Computed values

r2SCAN+rVV10 and r2SCAN predicts that orthorhombic BaCuScTe3 (Cmcm) has a Fröhlich coupling constant α for electrons of 1.06, a stabilisation energy of the electron polaron of 23 meV, an electron polaron mass of 0.71 m_0, an α_h of 0.804, a binding energy E_pol of a hole polaron of 17 meV and a polaronic hole mass of 0.37 m_0.
r2SCAN+rVV10 and r2SCAN gives orthorhombic Mg3HgSe4 (Pmn2_1) a Fröhlich coupling constant α for electrons of 0.881, a stabilisation energy of the electron polaron of 23 meV, an electron polaron mass of 0.24 m_0, an α_h of 2.11, a binding energy E_pol of a hole polaron of 57 meV and a polaronic hole mass of 2.0 m_0.
DFT (r2SCAN) predicts that skutterudite Co2Ge3S3 has a Fröhlich coupling constant α for electrons of 0.434, a stabilisation energy of the electron polaron of 14 meV, an electron polaron mass of 1.5 m_0, an α_h of 0.194, a binding energy E_pol of a hole polaron of 6.4 meV and a polaronic hole mass of 0.28 m_0.
DFT (r2SCAN) predicts that triclinic Na4TeO5 (P-1) has a Fröhlich coupling constant α for electrons of 3.61, a stabilisation energy of the electron polaron of 151 meV, an electron polaron mass of 1.0 m_0, an α_h of 18.1 and a mean LO phonon frequency ω_LO of 40 meV.